{"formula": "Al₂TiTa₂W₃", "sg": "Pm", "xc": "r2SCAN meta-GGA", "mean bond length between the Ti site and its 14 nearest neighbours [Å]": 2.938}